Hf4NbWSe6Te6 (P1, no. 1) by PBEsol+DMFT => largest lasting moment of a d shell in the paramagnet 0.183 μB, largest instantaneous moment of a d shell 1.702 μB, mass enhancement of the quasiparticles 1.030
Eu3SnZnTe5 (R3m, no. 160), (0001) in-plane biaxial strain of +3% by GGA-PBEsol => net magnetic moment 2.10 μB per atom
MgCdZn2O4 (R3m, no. 160), +3% (11-20) biaxial strain, out-of-plane dimension fixed by MACE-MPA-0 (machine-learned potential) => energy relative to the unstrained cell 17.50 meV/atom, mean in-plane stress, positive in tension 6.562 GPa
Cr2Fe (Fmmm, no. 69) by r²SCAN => formation energy 0.27 eV per atom
Ga4AlAs3Sb2 (Imm2) by HLE16 => mean electron effective mass 0.03 electron masses
Mg3PdAu5Zn3 (Imm2), +1% uniaxial strain along [100] by HSE => volume 16.4 Å³ per atom
ordered Ta0.25Nb0.75S2 (Imm2, no. 44), external pressure of 1.5 GPa by rev-vdW-DF2 => volume 18.3 Å³ per atom
MgHg2ZnTe4 (P-4m2, no. 115) by PET-MAD-S 1.6+D3(BJ) (machine-learned potential) => volume 32.6 Å³ per atom
KTaI6 (C2/m, no. 12) by rev-vdW-DF2 => mean electron effective mass 0.71 electron masses
GeSiC3 (Imm2, no. 44) by r²SCAN => density of states within about 0.2 eV of the Fermi level 0.067 states/eV per atom
dicobalt nitride (Co2N) (P-31m, no. 162) by PET-OMat-S (machine-learned potential) => formation energy 0.05 eV per atom
zinc metasilicate (ZnSiO3) (Pnma, no. 62) by rigid-ion Morse (force field) => shear modulus (Hill average) 117.2 GPa, Young's modulus (Hill average) 302.8 GPa, Poisson's ratio (Hill average) 0.292, longitudinal speed of sound in a polycrystal 8.526 km/s, transverse speed of sound in a polycrystal 4.621 km/s, elastic Debye temperature 750.4 K